When In6P5As (space group C222) (+1% biaxial strain in the (001) plane) is calculated with PET-OMAD-S (machine-learned potential), the elastic strain energy is 1.305 meV/atom and the average in-plane normal stress (+ tensile, − compressive) is 0.813 GPa.